zircon-type hafnium(IV) silicate, -1% biaxial strain in the (110) plane by r²SCAN => strain energy 2.414 meV per atom, mean in-plane stress (negative in compression) -3.611 GPa
ordered K0.5Na0.5Mg0.25Zn0.75P (Fmm2), +2% uniaxial strain along [100] by PBEsol => calculated bandgap energy 0.83 eV
KGaSnS4 (I-4), -1.5% biaxial strain in the (001) plane by HSE06 => calculated bandgap energy 3.63 eV [lab value: unstrained KGaSnS4 (cubic, Pa-3): band gap = 2.1 eV]
Na2CdSiSe4 (I-42m) by MACE-MPA-0 (machine-learned potential) (remark: without LO-TO splitting) => maximum zone-center phonon frequency (no LO-TO splitting) 385 1/cm